| compound | case | functional | remark | result |
|---|---|---|---|---|
| (2×2)-O_hcp/Ru(0001) at θ_O = 0.25 | surface Ru atom (bonded to H and 9 Ru; 1.2 Å below the adsorbate-free surface's top heavy atom; one of 2 alike) beside reacted GaEt3 (split into C4H10Ga (on Ru) and C2H5 (on Ru)), coverage 0.99 per nm² | r2SCAN ΔSCF on r2SCAN+rVV10 geometries | its lab check passed, but had no case like this; other products may be lower | ruthenium 3d5/2 electron binding energy below the Fermi level after calibration against a single experimental peak 279.57 eV; ΔEB(Ru 3d5/2) relative to the substrate line -0.42 eV; initial-state part of BE(Ru 3d5/2) − BE(substrate Ru 3d5/2) -0.38 eV; Ru 3d5/2 core-level shift from the substrate line (final-state part only) -0.04 eV |
| bare, unpassivated (110) RuAl | surface Ru atom (bonded to 6 Al and 4 Ru, and to Si of the adsorbate; 0.1 Å above the adsorbate-free surface's top heavy atom; one of 2 alike) beside intact adsorbed SiCl2, coverage 1.00 per nm² | r2SCAN ΔSCF on r2SCAN+rVV10 geometries | its lab check passed, but had no case like this; its calibration, in a metal, may not carry over; at best metastable, as a reacted form is lower | ruthenium 3d5/2 electron binding energy below the Fermi level after calibration against a single experimental peak 278.78 eV |